Calculated properties

Calculations on SO2 adsorbed on bare Co(0001) (coverage 1.19 per nm², intact) with rev-vdW-DF2 yield a shortest bond from adsorbate S to surface Co of 2.13 Å.